formula  symmetry  system  method  remark  result
Ca$_3$LaMn$_2$O$_8$  Amm2  neutral V$_\text{O}$  r2SCAN  -  M$_{tot}$(with vacancy) − M$_{tot}$(pristine) 0.00 Bohr magnetons
tetragonal silver indium selenide  -  -  r2SCAN+rVV10  -  net magnetization 0.00 Bohr magnetons per atom
HgMg$_2$Te$_3$  Cc  (010)-oriented surface  r2SCAN  on (010), next to Hg and Te  dissociation barrier of adsorbed H$_2$ (r2SCAN) 1.34 eV; r2SCAN H$_2$(g) dissociative chemisorption barrier 1.248 eV; r2SCAN final-state (FS) energy of H$_2$ split into neighbouring adsorbates 0.93 eV; TS energy for H$_2$ bond scission calculated with the r2SCAN meta-GGA 1.25 eV
HfTi2N4  Cmcm  -  r2SCAN  -  E$_f$ -1.74 eV/atom
LaNi$_2$P$_2$  I4/mmm  (103)-oriented surface  RPBE  on (103), next to La and Ni  activation barrier E$_a$ for dissociating gaseous H$_2$ on the surface, calculated with the RPBE functional 0.62 eV; H$_2$ dissociation TS energy (RPBE) 0.62 eV
Al$_3$CZr$_5$  P6$_3$/mcm  -  r2SCAN  -  average volume per atom 18.7 Å³/atom
CaSnZn  P6$_3$/mmc  -  r2SCAN+rVV10  -  shear elastic modulus 37 GPa; Young's modulus of elasticity 88 GPa
La$_2$NiP  P2$_1$/m  (100)-oriented surface, slab: large  BEEF-vdW, on RPBE's structures  -  BEEF-vdW hydrogen adsorption energy E$_{ads}$ -0.88 eV; BEEF-vdW sulfur adsorption energy E$_{ads}$ -3.88 eV; BEEF-vdW adsorption energy of H relative to that of S 3.00 eV
C$_2$NbV$_3$  Imma  -  r2SCAN+rVV10  -  density 6.33 g/cm³; E$_{compound}$ − E$_{competing}$ phases 105 meV per atom; cohesive energy 6.65 eV/atom; density of states at the Fermi energy 0.65 per eV per atom
AgPt2Se4  Fd-3m  -  r2SCAN+rVV10  -  E$_f$ -0.31 eV/atom
CoHfP  Pnma  -  PBEsol  -  shear elastic modulus 134 GPa; Young's modulus of elasticity 335 GPa
In$_2$LaNi$_3$  P$\bar{6}$2m  -  r2SCAN  -  average volume per atom 18.0 Å³/atom
iridium monosilicide  P2$_1$3  -  r2SCAN  -  bulk modulus B 271 GPa
Cd$_{11}$MgSe$_{16}$Zn$_4$  I$\bar{4}$2m  -  r2SCAN+rVV10  -  E$_f$ -0.79 eV/atom
LiSc2Rh3  P-3m1  -  r2SCAN  -  average volume per atom 15.2 Å³/atom
orthorhombic yttrium cobaltite  -  (112)-oriented surface, on: cation  r2SCAN+U  with the H2O split  adsorption energy for H$_2$O bound to a cationic metal or metalloid centre -2.09 eV